crystalline Si₃Ge (P-4m2) with 7.5×10²⁰ cm⁻³ of Mn impurities at 2.08% Si-site occupancy, ordered alloy, periodic array of neutral dopants, site beside 2 Si and 2 Ge, at the undoped r2SCAN lattice, site symmetry mm2, no spin-orbit coupling
functional: LAK on r2SCAN geometries
remark: not checked against measurements; another form is close in energy, and other methods may prefer it; its carriers are neither clearly free nor bound; the valence band edge is ill-defined
shift on doping of the fourth-lowest level into which the valence band edge splits (majority spin): 0.762 eV
spectral weight of the fourth-lowest level into which the valence band edge splits (majority spin): 21 %

O-substituted SiGe (F-43m, Si-site dopant fraction 6.25%, dopant concentration 1.5×10²¹ cm⁻³), ordered alloy, periodic array of neutral dopants, at the undoped r2SCAN lattice, site symmetry mm2, no spin-orbit coupling
functional: TASK on r2SCAN geometries
remark: not checked against measurements; the host is distorted throughout the cell; another form is close in energy, and other methods may prefer it
shift on doping of the fourth-lowest level into which the valence band edge splits: 0.866 eV
spectral weight of the fourth-lowest level into which the valence band edge splits: 15 %